ordered In0.25Al0.75As (P-43m, No. 215), chromium dopant on an aluminum site (Cr_Al), chemically ordered alloy
functional: DD-RSH-CAM
remark: this method missed its lab check
most positive stable charge: 0.00 e
minimum stable charge state: -1 e

amorphous indium-zinc oxide (5:1 In:Zn), O atom (bonded to 3 In and 1 Zn; 3.90 Å from the defect) at interstitial H (charge -1; as H on metal; nearest metals In at 1.8 Å, In at 2.3 Å, In at 2.5 Å, In at 3.1 Å and In at 3.1 Å)
functional: HSE06 on r2SCAN geometries
remark: such values missed their lab check; a learned potential made the glass; usually not the lowest form at this charge; includes a lasting rearrangement of the glass
¹⁷O quadrupolar coupling constant C_Q: 3.96 MHz